Task: estimate the DFT (PBEsol) result for Sr2Zn2In2GaPb3 [#5].
Answer: lowest optical-branch frequency at the BZ center (negative for an imaginary mode) 19.80 cm-1

Q: What does GAM give for ScRuCoIn [F-43m]?
A: The lowest optical-branch frequency at the BZ center (negative for an imaginary mode) is 161.5 cm-1.

Q: What does r2SCAN meta-GGA give for La2Ni3Ge [#187] (+0.5% (0001) biaxial strain)?
A: The lowest optical-branch frequency at the BZ center (negative for an imaginary mode) is 73.41 cm-1.

Task: estimate the PET-MAD-S 1.6 (machine-learned potential) result for ThSiSe [I4/mmm].
Answer: lowest optical-branch frequency at the BZ center (negative for an imaginary mode) -87.93 cm-1

Task: estimate the HSE06 hybrid DFT result for Ba4SrAu2S7O [#8] (+3% (100) biaxial strain).
Answer: lowest optical-branch frequency at the BZ center (negative for an imaginary mode) 44.11 cm-1

Task: estimate the MACE-MPA-0 (machine-learned potential) result for NbMo4Pt2Ru [P-4m2].
Answer: lowest optical-branch frequency at the BZ center (negative for an imaginary mode) 59.35 cm-1

Task: estimate the r2SCAN meta-GGA result for Tl4GeSb2Te [I-42m] (remark: metallic, and in good metals electrons carry most of the heat; the lattice part leaves out scattering by electrons, so may be too high).
Answer: lowest optical-branch frequency at the BZ center (negative for an imaginary mode) 20.12 cm-1, isotropic average of the lattice thermal conductivity tensor at 300 K 1.917 W m⁻¹ K⁻¹, lattice thermal conductivity perpendicular to the c axis at 300 K 2.013 W m⁻¹ K⁻¹, c-axis phonon thermal conductivity κ_ph at T = 300 K 1.725 W m⁻¹ K⁻¹ and directionally averaged lattice thermal conductivity at 300 K without isotope scattering 1.920 W m⁻¹ K⁻¹

Task: estimate the r2SCAN meta-GGA result for Ag2ZnSiSSe3 [#8] (-1.6% (100) biaxial strain).
Answer: lowest optical-branch frequency at the BZ center (negative for an imaginary mode) 39.03 cm-1

Task: estimate the DFT (PBEsol) result for Al3PSb2 [Imm2].
Answer: lowest optical-branch frequency at the BZ center (negative for an imaginary mode) 61.45 cm-1, isotropic average of the lattice thermal conductivity tensor at 300 K 29.35 W m⁻¹ K⁻¹ and directionally averaged lattice thermal conductivity at 300 K without isotope scattering 30.07 W m⁻¹ K⁻¹

Q: What does DFT (PBEsol) give for NaYF4 [P4/mmm]?
A: The lowest optical-branch frequency at the BZ center (negative for an imaginary mode) is 156.8 cm-1.

Q: What does PET-OMat-S (machine-learned potential) give for Ag2HgCl3I [#1]?
A: The lowest optical-branch frequency at the BZ center (negative for an imaginary mode) is 27.15 cm-1.

Q: What does PET-OMAD-S+D3(BJ) (machine-learned potential) give for GaBrCl2 [P1]?
A: The lowest optical-branch frequency at the BZ center (negative for an imaginary mode) is 75.17 cm-1.